According to r2SCAN+D3(BJ)-ATM, a neutral phosphorus monovacancy (V_P) in Ga3PAs2 (C222, no. 21) (24-atom cell, from the pure elements) has an energy of formation of 3.8 eV.

At the SevenNet-0 (machine-learned potential) level, a neutral nitrogen interstitial (N_i) in zirconium niobium molybdenum nitride (ZrNb2MoN4) (P3m1, no. 156) (32-atom cell, from the pure elements) shows an energy of formation of 2.2 eV.

At the r2SCAN level, a neutral calcium monovacancy (V_Ca) (12-fold site) in intermetallic Ca6ZnAl (C2/m, no. 12) (32-atom cell, from the pure elements) shows an energy of formation of 1.2 eV.

At the LDA level, a neutral chlorine interstitial (Cl_i) in manganese chloride (MnCl4) (P2/c, no. 13) (30-atom cell, Cl-rich) (remark: doubtful: it includes the strain energy of another functional's geometry) shows an energy of formation of 0.2 eV.

At the PET-MAD-S 1.6 (machine-learned potential) level, a neutral scandium-on-yttrium antisite defect (Sc_Y) (site 2 of 3) in yttrium scandium arsenide (Y5Sc3As8) (R-3m, no. 166) (32-atom cell, from the pure elements) shows an energy of formation of 0.4 eV.

At the PBEsol level, a neutral Sb vacancy (site 1 of 4) in a sheet of Sb4Se3Te3 (20-atom cell, from the pure elements) shows an energy of formation of 1.8 eV.

According to r2SCAN, a neutral lithium monovacancy (V_Li) (6-fold site) in ordered K0.4Li0.6I (C2/m, no. 12) (30-atom cell, from the pure elements) has an energy of formation of 3.7 eV.

According to PBEsol, a neutral rubidium monovacancy (V_Rb) in rubidium copper fluoride (Rb2CuF5) (P4/mmm, no. 123) (32-atom cell, from the pure elements) has an energy of formation of 5.7 eV.

According to r2SCAN+D3(BJ)-ATM, a neutral zinc monovacancy (V_Zn) in SnZnGe2O6 (R3, no. 146) (40-atom cell, from the pure elements) (remark: doubtful: it includes the strain energy of another functional's geometry) has an energy of formation of 0.5 eV.

At the HSE06 level, a neutral sodium monovacancy (V_Na) in rubidium sodium platinum arsenide (RbNaPtAs2) (C2/c, no. 15) (30-atom cell, from the pure elements) (remark: doubtful: it includes the strain energy of another functional's geometry) shows an energy of formation of 1.6 eV.

According to PET-MAD-S 1.6 (machine-learned potential), a neutral tin-on-gold antisite defect (Sn_Au) (4-fold site) in intermetallic BaAu2AlSn (P4/nmm, no. 129) (30-atom cell, from the pure elements) (remark: doubtful: a label or description may not fit the structure that was computed) has an energy of formation of 0.7 eV.

According to r2SCAN, a neutral mercury-on-sodium antisite defect (Hg_Na) in sodium mercury bromide (Na2HgBr4) (Cmmm, no. 65) (28-atom cell, from the pure elements) has an energy of formation of 3.7 eV.